First-principles data

W3TeS5 (C2/m), pair: S Te by a learned potential → cost of the cheapest exchange of two atoms by a learned potential, in cells that it relaxed and DFT didn't 0.03 eV, height of the lowest other order in the smallest cells, or in any if it lies clearly below the crystal, by a learned potential, in cells that it relaxed and DFT didn't 0.0 meV per atom
Bi24O37 (P1) by r²SCAN → formation energy -1.3 eV/atom
L21 HfCo2Si by r²SCAN → volume 13 Å³/atom
Ti6AlO3 (P6_3/mmc) by PBEsol → formation energy -1.8 eV/atom
Mg38GeO40 (P1) by HSE06 → formation energy -2.7 eV/atom
Au6Cu6Y (001) (Immm) by RPBE (remark: on the YAu4 side of (001), nearest to Au and Y) → barrier to splitting adsorbed CO2 in RPBE 1.62 eV, barrier to splitting gaseous CO2 in RPBE 1.26 eV, energy of CO2's fragments side by side in RPBE 1.09 eV, transition-state energy for splitting CO2 in RPBE 1.26 eV
LiScRh4Ga2 (R-3m), (10-17) surface by r²SCAN → surface energy 2.0 J/m2
GaYSrGeO6 (Pc) by r2SCAN+rVV10 → formation energy -2.8 eV/atom